First-principles data

We ran r2SCAN + SOC + Boltzmann transport with a constant mean free path on BaAg2Sn2 in I4/mmm (r2SCAN-relaxed structure) (remark: not checked against measurements) and found that its three-axis-averaged transverse orbital Δρ/ρ(0) at Bℓ = 100 T nm (ℓ the mean free path) is 0.71 %, its three-axis-averaged transverse orbital Δρ/ρ(0) at Bℓ = 1000 T nm (ℓ the mean free path) is 26 %, its orbital contribution to the longitudinal magnetoresistance at Bλ = 100 T nm, averaged over x, y and z is 0.21 % and its orbital contribution to the longitudinal magnetoresistance at Bλ = 1000 T nm, averaged over x, y and z is 8.8 %.
We ran LAK + Boltzmann transport with a constant mean free path on Nb7As4 in C2/m (r2SCAN structure, axes b < c < a) (remark: not checked against measurements) and found that its three-axis-averaged transverse orbital Δρ/ρ(0) at Bℓ = 100 T nm (ℓ the mean free path) is 5.9 %, its three-axis-averaged transverse orbital Δρ/ρ(0) at Bℓ = 1000 T nm (ℓ the mean free path) is 110 %, its orbital contribution to the longitudinal magnetoresistance at Bλ = 100 T nm, averaged over x, y and z is 3.5 % and its orbital contribution to the longitudinal magnetoresistance at Bλ = 1000 T nm, averaged over x, y and z is 53 %.
We ran HSE06 + Boltzmann transport with a constant mean free path on CaNiGe2 in Cmcm (structure optimized with r2SCAN, axes chosen so that b > a > c) (remark: not checked against measurements) and found that its three-axis-averaged transverse orbital Δρ/ρ(0) at Bℓ = 100 T nm (ℓ the mean free path) is 1.8 %, its three-axis-averaged transverse orbital Δρ/ρ(0) at Bℓ = 1000 T nm (ℓ the mean free path) is 37 %, its orbital contribution to the longitudinal magnetoresistance at Bλ = 100 T nm, averaged over x, y and z is 0.82 % and its orbital contribution to the longitudinal magnetoresistance at Bλ = 1000 T nm, averaged over x, y and z is 13 %.
We ran r2SCAN + SOC + Boltzmann transport with a constant mean free path on Li2AuSn2 in I41/amd (r2SCAN structure) (remark: not checked against measurements) and found that its three-axis-averaged transverse orbital Δρ/ρ(0) at Bℓ = 100 T nm (ℓ the mean free path) is 2.0 %, its three-axis-averaged transverse orbital Δρ/ρ(0) at Bℓ = 1000 T nm (ℓ the mean free path) is 44 %, its orbital contribution to the longitudinal magnetoresistance at Bλ = 100 T nm, averaged over x, y and z is 0.61 % and its orbital contribution to the longitudinal magnetoresistance at Bλ = 1000 T nm, averaged over x, y and z is 13 %.
We ran r2SCAN + Boltzmann transport with a constant mean free path on HfCd in P4/nmm (r2SCAN-relaxed structure) (remark: not checked against measurements) and found that its three-axis-averaged transverse orbital Δρ/ρ(0) at Bℓ = 100 T nm (ℓ the mean free path) is 0.97 %, its three-axis-averaged transverse orbital Δρ/ρ(0) at Bℓ = 1000 T nm (ℓ the mean free path) is 40 %, its orbital contribution to the longitudinal magnetoresistance at Bλ = 100 T nm, averaged over x, y and z is 0.56 % and its orbital contribution to the longitudinal magnetoresistance at Bλ = 1000 T nm, averaged over x, y and z is 17 %.
When HfNi2Si2 in I4/mmm (r2SCAN-relaxed structure) is calculated with r2SCAN + SOC + Boltzmann transport with a constant mean free path (remark: not checked against measurements), the three-axis-averaged transverse orbital Δρ/ρ(0) at Bℓ = 100 T nm (ℓ the mean free path) is 0.71 %, the three-axis-averaged transverse orbital Δρ/ρ(0) at Bℓ = 1000 T nm (ℓ the mean free path) is 25 %, the orbital contribution to the longitudinal magnetoresistance at Bλ = 100 T nm, averaged over x, y and z is 0.33 % and the orbital contribution to the longitudinal magnetoresistance at Bλ = 1000 T nm, averaged over x, y and z is 16 %.
We ran HSE06 + Boltzmann transport with a constant mean free path on LiRuSn4 in I4/mcm (r2SCAN-relaxed structure) (remark: not checked against measurements) and found that its three-axis-averaged transverse orbital Δρ/ρ(0) at Bℓ = 100 T nm (ℓ the mean free path) is 2.3 %, its three-axis-averaged transverse orbital Δρ/ρ(0) at Bℓ = 1000 T nm (ℓ the mean free path) is 62 %, its orbital contribution to the longitudinal magnetoresistance at Bλ = 100 T nm, averaged over x, y and z is 0.92 % and its orbital contribution to the longitudinal magnetoresistance at Bλ = 1000 T nm, averaged over x, y and z is 21 %.
When Hf2Rh in Fd-3m (r2SCAN structure) is calculated with r2SCAN + SOC + Boltzmann transport with a constant mean free path (remark: not checked against measurements), the three-axis-averaged transverse orbital Δρ/ρ(0) at Bℓ = 100 T nm (ℓ the mean free path) is 2.2 %, the three-axis-averaged transverse orbital Δρ/ρ(0) at Bℓ = 1000 T nm (ℓ the mean free path) is 43 %, the orbital contribution to the longitudinal magnetoresistance at Bλ = 100 T nm, averaged over x, y and z is 0.45 % and the orbital contribution to the longitudinal magnetoresistance at Bλ = 1000 T nm, averaged over x, y and z is 6.1 %.
We ran r2SCAN + Boltzmann transport with a constant mean free path on Ba3Rh4Ge16 in I4/mmm (r2SCAN-relaxed structure) (remark: not checked against measurements) and found that its three-axis-averaged transverse orbital Δρ/ρ(0) at Bℓ = 100 T nm (ℓ the mean free path) is 8.0 %, its three-axis-averaged transverse orbital Δρ/ρ(0) at Bℓ = 1000 T nm (ℓ the mean free path) is 160 %, its orbital contribution to the longitudinal magnetoresistance at Bλ = 100 T nm, averaged over x, y and z is 3.3 % and its orbital contribution to the longitudinal magnetoresistance at Bλ = 1000 T nm, averaged over x, y and z is 37 %.
When RbGa7 in R-3m (r2SCAN-relaxed structure) is calculated with r2SCAN + SOC + Boltzmann transport with a constant mean free path (remark: not checked against measurements), the three-axis-averaged transverse orbital Δρ/ρ(0) at Bℓ = 100 T nm (ℓ the mean free path) is 3.0 %, the three-axis-averaged transverse orbital Δρ/ρ(0) at Bℓ = 1000 T nm (ℓ the mean free path) is 81 %, the orbital contribution to the longitudinal magnetoresistance at Bλ = 100 T nm, averaged over x, y and z is 1.6 % and the orbital contribution to the longitudinal magnetoresistance at Bλ = 1000 T nm, averaged over x, y and z is 30 %.
We ran r2SCAN + SOC + Boltzmann transport with a constant mean free path on LuZn3 in Pnma (r2SCAN-relaxed structure, b < a < c) (remark: not checked against measurements) and found that its three-axis-averaged transverse orbital Δρ/ρ(0) at Bℓ = 100 T nm (ℓ the mean free path) is 4.5 %, its three-axis-averaged transverse orbital Δρ/ρ(0) at Bℓ = 1000 T nm (ℓ the mean free path) is 77 %, its orbital contribution to the longitudinal magnetoresistance at Bλ = 100 T nm, averaged over x, y and z is 0.82 % and its orbital contribution to the longitudinal magnetoresistance at Bλ = 1000 T nm, averaged over x, y and z is 11 %.
When BaSn3 in P63/mmc (r2SCAN structure) is calculated with r2SCAN + SOC + Boltzmann transport with a constant mean free path (remark: not checked against measurements), the three-axis-averaged transverse orbital Δρ/ρ(0) at Bℓ = 100 T nm (ℓ the mean free path) is 2.2 %, the three-axis-averaged transverse orbital Δρ/ρ(0) at Bℓ = 1000 T nm (ℓ the mean free path) is 54 %, the orbital contribution to the longitudinal magnetoresistance at Bλ = 100 T nm, averaged over x, y and z is 1.2 % and the orbital contribution to the longitudinal magnetoresistance at Bλ = 1000 T nm, averaged over x, y and z is 23 %.